Task: estimate the PBEsol result for ScIn3Ga2As6 in Cm, No. 8.
Answer: ΔEf -0.30 eV/atom

Q: What does PBE+D3(BJ) give for VMoSSeTe2 in P3m1 (at 0.5 GPa)?
A: The average volume per atom is 20.7 Å³ per atom.

Q: What does PBE give for LiCrPBr in P3m1?
A: The largest atomic spin magnetic moment is 2.760 μ_B.

Task: estimate the PBEsol result for Li4HgGeO4 in C2/m, No. 12 (external pressure of 6 GPa).
Answer: longest Hg–neighbour distance in the first coordination sphere 1.993 Å and volumetric strain -7.014 %

Task: estimate the PBEsol result for W2MoO9 in P-3m1, No. 164 (+1.5% (0001) biaxial strain).
Answer: out-of-plane strain normal to (0001) -1.740 %

Task: estimate the r2SCAN result for hcp titanium.
Answer: K0 118 GPa
In the lab, it shows a bulk modulus of 105.1 GPa (300 K).

Task: estimate the SevenNet-0 (machine-learned potential) result for lithium bismuthate in R-3c, No. 167 (lattice fixed to that of LiNbO3).
Answer: isotropic shear modulus μ (Hill approximation) 53.84 GPa, Young's modulus (Voigt–Reuss–Hill average) 145.5 GPa, C11 254.2 GPa, C12 143.5 GPa, C13 127.0 GPa and C33 187.7 GPa

Q: What does PET-MAD-S 1.6 (machine-learned potential) give for TiPdSi2 in Pmn2_1, No. 31?
A: The ΔEf is -0.51 eV/atom.